Calculated properties

DFT-r2SCAN run on amorphous InGaZnO_x (In/Ga/Zn molar ratio 1/2/1), Ga atom (neighbours O at 1.84, 1.86 and 1.87 Å; H at 1.60 Å; nearest metal Zn at 3.01 Å; 1.6 Å from the defect) at an O vacancy holding one H (charge +1; as H on metal; the missing O was bonded to 2 Ga and 1 Zn; nearest metals Ga at 1.7 Å, Zn at 2.2 Å, Ga at 2.9 Å, Ga at 3.0 Å and Zn at 3.3 Å) (remark: such values missed their lab check; a learned potential made the glass; includes a lasting rearrangement of the glass; the sign means little, as η is near 1) finished: ⁷¹Ga quadrupole coupling constant (C_Q) = 13.8 MHz, EFG asymmetry parameter η = 0.96
HSE06 on r2SCAN+rVV10 geometries run on polar Pca2₁ orthorhombic Hf₀.₅Zr₀.₅O₂, (101) layer under equibiaxial strain of +1%, one Hf₁₆Zr₁₆O₆₄ special quasi-random cell, domain-wall-free switching through Pbcm with oxygen displaced across the cation layers finished: calculated band gap Eg (at the transition state) = 5.63 eV
PW6B95-D3(BJ)//ωB97X-D3(BJ) run on the product complex of the gas-phase protolysis Co(Me-amd)2 + HI → Co(Me-amd)I + HMe-amd, quartet; HMe-amd: N,N'-dimethylacetamidine, Me-amd: N,N'-dimethylacetamidinate (remark: not checked against measurements) finished: enthalpy relative to the separated reactants at 298 K = -171.2 kJ/mol
PBEsol on HSE06 geometries run on cubic indium oxide, Ge_In-Zn_In pair, charge +1, spin 1/2, on the In site with 6 O at a mean 2.18 Å and the In site with 6 O at a mean 2.19 Å, about C1 symmetry, nucleus: Zn with 5 O at 2.04 to 2.19 Å, part of the defect, 2.19 Å from the atom with the most spin (remark: a lower, rearranged state exists; the isotropic part lacks core polarization) finished: a_iso(⁶⁷Zn) = -30.1 MHz, b(⁶⁷Zn) (hyperfine convention A∥ = a + 2b) = -6.49 MHz